DFT results

Compound, Space group, Theory, Remark, Energy relative to the composition-weighted average of AlN and GaN in their P63mc forms [meV/atom]
ordered Al0.75Ga0.25N, "P3m1, #156", PET-OMat-S (machine-learned potential), doubtful: the cell and its end members may not have kept one structure, 5.374